Simulation summary

- monoclinic ZrO2 (P2_1/c), Ta substituting for Zr complexed with an O monovacancy, charge 0, spin 1/2, on the O site with 4 Zr at a mean 2.21 Å, about C1 symmetry, nucleus: Zr with 6 O at 2.08 to 2.22 Å, 3.34 Å from the atom with the most spin: r2SCAN on HSE06 geometries (remark: not checked against measurements) e²qQ/h (⁹¹Zr) -42.6 MHz